Simulation summary

the study of adsorption in HSE06+D4 (starting from r2SCAN's structures) predicts that the (001) facet of Pt₈Ge₅As₃Se₈ in #1 (remark: on one of two sides that nearly tie) has an adsorption energy of hydrogen from HSE06 with the D4 dispersion correction of -0.33 eV, an adsorption energy of sulfur from HSE06 with the D4 dispersion correction of 0.55 eV and a difference in adsorption energies ΔE_ads(H) − ΔE_ads(S) from D4-corrected HSE06 of -0.88 eV. PBEsol predicts that Hf₂N₂Te in #139 has a compression modulus of 106 GPa. r2SCAN+rVV10 predicts that the (001) facet of MoS₃ in #40 (remark: perhaps lowered by a distortion) has a surface energy σ of 0.14 J/m2. r2SCAN gives LiNi8Ga3O16 in C2 a theoretical density of 5.75 g/cm3, an atomization energy per atom of 4.75 eV/atom and a total density of states (TDOS) at EF of 0.13 per eV per atom. r2SCAN gives Zr₇Nb₆N₁₅ in #12 a G-modulus of 134 GPa and a Young's modulus (Y) of 336 GPa. r2SCAN+rVV10 predicts that orthorhombic CoTe2 in Pnnm has a theoretical density of 7.90 g/cm3, a decomposition energy (negative if stable) of -39 meV atom⁻¹, an atomization energy per atom of 3.53 eV/atom and a total density of states (TDOS) at EF of 0.26 per eV per atom. In experiments on it, the density is 8 g/cm³ (marcasite, from X-ray cell) and the cohesive energy is 3.1 eV per atom (marcasite, atomization enthalpy at 298 K, emf cell). r2SCAN gives the (021) facet of CuVS₃ in #31 (remark: may be polar) a surface energy σ of 0.15 J/m2. HSE06 predicts that Li₃MgNbO₅ in #2 has a calculated E_gap of 5.45 eV. r2SCAN+rVV10 predicts that CuZnAlTe₃ in #8 has a G-modulus of 26 GPa and a Young's modulus (Y) of 68 GPa. derived from HSE06, and from the study of self-trapping (r2SCAN, with the carrier's self-interaction removed), with any spin-orbit correction gives KOH in #14 a calculated conduction band minimum relative to the small hole polaron level, with any spin-orbit correction to Eg of 2.36 eV. r2SCAN predicts that Cs₂Pd₃Ir₆Te₁₂ in #162 has a net magnetic moment μ of 0.00 μ_B/atom. r2SCAN gives MnTi2N3 in P-3m1 a fraction of the positive contribution to thermal expansion canceled by modes with negative Grüneisen parameters at 300 K (r2SCAN) of 0.00 %. a search for surface states (r2SCAN) gives InAlO₃ in #194 a calculated surface electronic gap from a semilocal exchange-correlation functional of 1.88 eV. r2SCAN predicts that a neutral Fe vacancy in FePt2Cu in P4/mmm has a change in net spin moment caused by a single vacancy of 4.5 Bohr magnetons. HSE06 predicts that SrAu₂TiO₄ in #15 has an E_form of -1.93 eV/atom. the study of doping limits (r2SCAN, against HSE06's band edges) predicts that rhombohedral BaTiO₃ has a p-type doping limit above the VBM of 1.06 eV and an n-type doping limit (E_CBM − EF) of -0.58 eV.